First-principles data

the dissociation of adsorbed CH3CNHC into adsorbed CH3CNC and H on Ru(10-15) was studied in optB88-vdW//rev-vdW-DF2 (remark: not checked against measurements), where its reaction energy with each species adsorbed separately equals -0.05 eV.
A pair made of vanadium incorporated on the Si sublattice and F in an interstitial position in 4H-SiC (4H polytype, charge +2, Cs symmetry, atom: the defect's F, with 1 C and 1 V as neighbours) was studied in PBEsol at r2SCAN's lattice, where its Einstein frequency along the stiffest axis (all other atoms fixed) equals 736 cm^-1.
amorphous La$_{2}$Hf$_{2}$O$_{7}$ was studied in r2SCAN on r2SCAN+rVV10 cells (remark: a learned potential made the glass), where its static dielectric constant equals 21.91 and its electronic dielectric constant equals 4.13.
gaseous MoClBr⁺ (quartet, cation of: bromochloromolybdenum) was studied in ωB97X-D3(BJ), where its Hirshfeld charge on Mo equals 0.87 e, its Hirshfeld charge on Cl equals 0.03 e, its Hirshfeld charge on Br equals 0.10 e, its Hirshfeld spin population on the Mo atom equals 2.88, its Hirshfeld spin population on the Cl atom equals 0.07 and its Hirshfeld spin population on the Br atom equals 0.04.
an oxygen vacancy in an O-rich W(110)/a-Al$_{2}$O$_{3}$/W(110) stack (6.2 additional O per nm²) (interface #1, 3.8 Å from the electrode's outermost atomic layer, in amorphous Al$_{2}$O$_{3}$, CN = 3 (Al), 8.8×10¹³/cm²) was studied in LAK (remark: one site in one model; only metastable here; unstable Bader basins), where its number of electrons the electrode gains from the defect, from Bader analysis equals 0.73.
AlClI(ads) → AlI(ads) + Cl(ads) on Al-terminated Al$_{3}$Ta(110) was studied in rev-vdW-DF2 (remark: this method puts whole depositions too far uphill; the surface itself rearranges), where its reaction energy with each species adsorbed separately equals 0.46 eV.
Within ωB97X-D3(BJ), gaseous AsOF2⁺ (singlet, cation of: difluorooxoarsenic) is found to have an interatomic distance d(As-O) of 1.568 Å, an As–F distance (center to ligand) of 1.641 Å, an angle F-As-F of 103 ° and an angle subtended at As by F and O of 128 °.
An O atom (bonded to 1 In, 2 Ga and 1 Zn; 2.83 Å from the defect) at an O vacancy holding one H (charge -1; as H on metal; the missing O was bonded to 2 In and 1 Ga; nearest metals Zn at 1.5 Å, In at 1.9 Å, Zn at 2.1 Å, Zn at 2.6 Å and Ga at 3.0 Å) in InGaZnO$_{4}$ (amorphous, quench rate = 270 K/ps) was studied in LAK on r2SCAN geometries (remark: such values missed their lab check; a learned potential made the glass; metals trap two of the electrons, and in HSE06 such forms are almost never as stable as charge +1; includes a lasting rearrangement of the glass), where its C_Q(¹⁷O) equals -2.94 MHz.
Within r2SCAN+rVV10, Al_3 cluster on α-cristobalite SiO$_{2}$(101) functionalized with F at 4.9 per nm² (remark: this method missed its lab check; reactions weren't searched for, so a lower one may exist) is found to have a ΔE (surface-bond-breaking vs lowest-energy intact configuration) of -1.72 eV.
Within r2SCAN with HSE06 band edges, Ni in an interstitial position in alpha-Ge (remark: a lower state may be missing; a further charge may be stable; this method missed its lab check) is found to have an only stable charge state of 0.00 e.
CH$_{3}$CH(ads) → CH$_{2}$CH(ads) + H(ads) on Si-terminated Mo$_{3}$Si(110) was studied in harmonic transition-state theory on optB88-vdW//rev-vdW-DF2 (remark: the same calculation in rev-vdW-DF2 missed its lab check on barriers), where its log10 of the forward rate constant in s⁻¹ at 200 °C equals 7.3, its log10 of the forward rate constant in s⁻¹ at 300 °C equals 8.2, its log10 of the forward rate constant in s⁻¹ at 400 °C equals 8.9 and its common logarithm of the rate constant of the back reaction in s⁻¹ per site, at 300 °C and unit coverages equals 10.6.
The reaction AsH2C(CH3)3(g) → AsHC(CH3)3* + H* (dissociative adsorption; AsHC(CH3)3 goes to the In atom and H to the P atom) at the two atoms of one dimer (bare In and bare P) on clean (2×4)-reconstructed (001) surface of InP with mixed dimers (cell cross-section 2.77 nm² parallel to the surface) was studied in rev-vdW-DF2//r2SCAN+rVV10 (remark: not checked against measurements), where its binding energy before reaction (negative if bound) equals -0.74 eV and its reaction energy relative to the separated reactants equals -0.99 eV.
An F atom (in F6Mo; bonded to Mo; one of 2 alike) of reacted MoF6 (turned into F6MoO (with O from the slab, on Al)) on a-Al$_{2}$O$_{3}$ (7.2 F/nm²) (areal coverage of 0.90 per square nanometer) was studied in r2SCAN+rVV10 (remark: one small patch, and a learned potential made the glass; the surface is metastable, as it has a lower form; other products may be lower), where its d_F-Mo equals 1.84 Å and its vertical distance above the highest heavy atom of the adsorbate-free surface equals -0.2 Å.
Within one-shot HSE06 on r2SCAN+rVV10 orbitals and geometries, a free-standing wurtzite (P6_3mc) GaN(11$\bar{2}$0) slab with 10 cation layers (1 H$_{2}$O adsorbed on each surface per 29 Å² cell) (remark: not checked against measurements; sensitive to the arrangement of H; the k-mesh can miss a band edge) is found to have an ionisation potential averaged over the two faces of 7.52 eV, an E$_{ea}$ averaged over the two sides of 4.31 eV and a calculated bandgap (counting any surface states) of 3.21 eV.
An In atom (bonded to 6 O; 3.22 Å from the defect) at an O vacancy holding two H (charge +2; as one H on metal and a hydroxyl; the missing O was bonded to 1 In and 2 Ga; nearest metals Ga at 1.6 Å, In at 2.1 Å, Ga at 2.7 Å, Ga at 3.0 Å and In at 3.2 Å) in amorphous indium gallium oxide with an atomic In:Ga ratio of 1:1 was studied in LAK on r2SCAN geometries (remark: such values missed their lab check, which had only other elements; a learned potential made the glass), where its indium-115 quadrupolar coupling C_Q equals 174 MHz.
Within RPBE ΔSCF on r2SCAN+rVV10 geometries, an I atom (bonded to Si and Ni of the surface; one of 2 alike) of reacted SiI4 (split into I2Si (on Ni and Si) and 2 × I (on Ni and Si)) on bare NiSi(010), in the setting Pnma, whose b is the shortest axis (coverage 0.89 per nm²) (remark: not checked against measurements; the thin slab distorts; the surface is metastable, as it has a lower form; other products may be lower) is found to have a ΔBE(I 3d5/2) vs. I bonded to Si in SiI$_{4}$(g) (adsorbate-free surface work function Φ added) of -2.34 eV.